{"compound": "Rh7Si6Te8(100)", "space_group": "No. 14", "method": "r²SCAN", "adsorption energy of O by r2SCAN [eV]": 0.38, "adsorption energy of CO by r2SCAN [eV]": -1.32, "adsorption energy of O less that of CO by r2SCAN [eV]": 1.70}